DFT results

c-silicon, Ga_Si–Pt_Si center, charge 0, spin 1/2, about Cs symmetry, nucleus: Si with 3 Si at 2.34 to 2.36 Å and 1 Pt at 2.35 Å, 2.35 Å from the atom with the most spin by r2SCAN on HSE06 geometries -> net spin within the atom's Voronoi cell 0.201 electrons
HfSiO4 in I41/amd, Ti on Hf's site next to a vacancy of O, charge +1, spin 1/2, about Cs symmetry, nucleus: Si with 4 O at 1.62 to 1.63 Å, 3.46 Å from the atom with the most spin by DD-PBE0 on HSE06 geometries -> net spin within the atom's Voronoi cell 0.002 electrons
monoclinic IGZO in P2/m, Hf_In–V_In center, Ga and Zn ordered in rows, charge -1, spin 1/2, on the In site with 6 O at a mean 2.19 Å and the In site with 6 O at a mean 2.19 Å, about C1 symmetry, nucleus: In with 6 O at 2.11 to 2.26 Å, 3.99 Å from the atom with the most spin by HSE06 -> net spin within the atom's Voronoi cell 0.000 electrons
rutile tin dioxide in P4₂/mnm, Cd_Sn, charge 0, spin 1, about D2h symmetry, nucleus: Sn with 6 O at 2.05 to 2.07 Å, 2.05 Å from the atom with the most spin, mean of 8 alike by r2SCAN on HSE06 geometries -> net spin within the atom's Voronoi cell -0.001 electrons
zinc-blende Si₀.₅Ge₀.₅, Mnᵢ, an ordered alloy, charge +2, spin 5/2, about Td symmetry, nucleus: Si with 4 Ge at 2.40 Å, 6.07 Å from the atom with the most spin, mean of 12 alike by PBEsol on HSE06 geometries -> net spin within the atom's Voronoi cell 0.011 electrons
zinc-blende indium phosphide, N_P–P_In center, charge +1, spin 1/2, about C3v symmetry, nucleus: P with 1 P at 2.26 Å and 3 In at 2.61 to 2.65 Å, 4.57 Å from the atom with the most spin, mean of 3 alike by DD-PBE0 on HSE06 geometries (remark: this charge is never the stable one) -> net spin within the atom's Voronoi cell 0.014 electrons
alpha-germanium, Au_Ge, at the measured lattice, charge -2, spin 1/2, about Cs symmetry, nucleus: Ge with 4 Ge at 2.45 to 2.46 Å, 2.45 Å from the atom with the most spin, mean of 2 alike by DD-PBE0 on HSE06 geometries (remark: sensitive to the k-mesh) -> net spin within the atom's Voronoi cell 0.030 electrons
ordered Hf₀.₅Zr₀.₅O₂ in Pc, Y_Zr–Hᵢ center, polar orthorhombic phase, Hf and Zr in alternate (001) planes, charge +1, spin 1/2, about C1 symmetry, nucleus: Hf with 7 O at 2.05 to 2.22 Å, 2.15 Å from the atom with the most spin by PBEsol on HSE06 geometries (remark: a lower, rearranged state exists) -> net spin within the atom's Voronoi cell -0.012 electrons
3C-silicon carbide, W_Si, 3C polytype, charge +1, spin 1/2, about D2d symmetry, nucleus: Si with 4 C at 1.88 to 1.89 Å, 6.18 Å from the atom with the most spin, mean of 8 alike by HSE06 -> net spin within the atom's Voronoi cell 0.001 electrons
ZB gallium arsenide, Se_As–V_Ga center, charge -1, spin 1/2, about Cs symmetry, nucleus: Se with 3 Ga at 2.48 Å, part of the defect, 3.8 Å from the atom with the most spin by HSE06 (remark: probably depends on the cell's size) -> net spin within the atom's Voronoi cell 0.005 electrons, PAW-sphere p spin population of the atom 0.003 electrons
monoclinic hafnium oxide, Sn_Hf–W_Hf center, charge -2, spin 1, about C1 symmetry, nucleus: W with 7 O at 1.97 to 2.21 Å, part of the defect and with the most spin by HSE06 -> net spin within the atom's Voronoi cell 1.492 electrons, site-projected net spin of s character (PAW sphere) 0.070 electrons, PAW-sphere p spin population of the atom 0.005 electrons, d-orbital spin population in the atom's PAW sphere 1.417 electrons, f-orbital spin population in the atom's PAW sphere 0.001 electrons
zinc-blende GaP in F-43m, Cd on Ga's site next to Cd on Ga's site, charge -1, spin 1/2, about C2v symmetry, nucleus: P with 4 Ga at 2.35 to 2.36 Å, 6.61 Å from the atom with the most spin, mean of 4 alike by HSE06 -> net spin within the atom's Voronoi cell 0.012 electrons, PAW-sphere p spin population of the atom 0.008 electrons
β-silicon nitride in P6₃/m, Irᵢ, charge 0, spin 1/2, about C1 symmetry, nucleus: Si with 4 N at 1.73 to 1.75 Å, 3.18 Å from the atom with the most spin by PBEsol on HSE06 geometries -> net spin within the atom's Voronoi cell 0.001 electrons
hexagonal lanthanum oxide, Zn_La, charge +2, spin 3/2, about C3v symmetry, nucleus: La with 7 O at 2.34 to 2.76 Å, 2.75 Å from the atom with the most spin, mean of 3 alike by DD-PBE0 on HSE06 geometries (remark: a lower, rearranged state exists; the ground state is unsure) -> net spin within the atom's Voronoi cell -0.010 electrons
monoclinic ZrO2 in P21/c, Cl on O's site next to Sr on Zr's site, charge -2, spin 1/2, on the O site with 3 Zr at a mean 2.09 Å, about C1 symmetry, nucleus: Zr with 6 O at 2.03 to 2.30 Å and 1 Cl at 2.49 Å, with the most spin by HSE06 -> net spin within the atom's Voronoi cell 0.399 electrons, site-projected net spin of s character (PAW sphere) 0.030 electrons, d-orbital spin population in the atom's PAW sphere 0.291 electrons, f-orbital spin population in the atom's PAW sphere 0.001 electrons
monoclinic gallium oxide, Os_Ga, charge +1, spin 1, on the Ga site with 6 O at a mean 2.00 Å, about Cs symmetry, nucleus: Ga with 4 O at 1.82 to 1.88 Å, 3.38 Å from the atom with the most spin, mean of 2 alike by PBEsol on HSE06 geometries -> net spin within the atom's Voronoi cell 0.008 electrons